First-principles data

r2SCAN+rVV10 run on Sr3In2Ge3O12 garnet finished: bulk modulus B_0 = 130 GPa
r2SCAN run on Mn4AlB4 (121) surface (Immm) finished: vacuum work function = 4.79 eV
r2SCAN run on CuGaSi2As4 (I-42m) finished: heat of formation = -0.18 eV/atom
r2SCAN run on GeV2O4(OH)2 (Pnma) finished: calculated band gap = 0.72 eV
r2SCAN+rVV10 run on CuCd(OH)Cl2 (0001) surface (P-3m1) finished: IE (semilocal DFT) = 8.30 eV, semi-local DFT electron affinity (EA) = 7.63 eV
r2SCAN run on D022 HfGa3 (110) surface (I4/mmm) finished: vacuum work function = 4.21 eV
r2SCAN run on AgGe10O16 (C2) finished: net magnetization = 0.00 μB per atom
r2SCAN run on Ba3Sc2O5F2 (I4/mmm) finished: mean surface energy of the equilibrium morphology = 0.57 J m⁻², area fraction of the dominant facet family in the Wulff shape = 58 %, flatness of the equilibrium crystal habit = 2.8, equilibrium crystal shape (ECS) elongation = 1, sphericity of the Wulff shape = 0.75, E_f of a 5 nm nanoparticle = -3.567 eV/atom
r2SCAN run on trizirconium tetranitride (I4/mmm) finished: net magnetization = 0.00 μB per atom
r2SCAN run on Nb6AlBi (P4/mmm) finished: heat of formation = -0.10 eV/atom
RPA, on RPBE's structures run on dizirconium trioxide (101) surface (P-4m2), sites: 1 finished: adsorption energy ΔE_ads of H at the random-phase approximation (RPA) level = -0.92 eV
HSE06 run on Hf3Co2CuInSb2 (Imm2) finished: calculated lowest direct bandgap = 0.88 eV, calculated band gap including spin-orbit coupling = 0.82 eV
r2SCAN run on LiFe2Ir4Ga (I41/amd) finished: bulk modulus B_0 = 233 GPa
HSE06 run on Al2Ge2O7 (C2/c) finished: calculated lowest direct bandgap = 5.62 eV, calculated band gap including spin-orbit coupling = 5.62 eV
r2SCAN+rVV10 run on MgAl2MoTe2S4 (R3m) finished: heat of formation = -1.05 eV/atom
r2SCAN run on Y4Th3OsGe2Si10 (Pm) finished: theoretical density = 6.76 g cm⁻³, energy relative to competing phases = 49 meV per atom, E_coh = 5.54 eV/atom, D(E_F) = 0.34 per eV per atom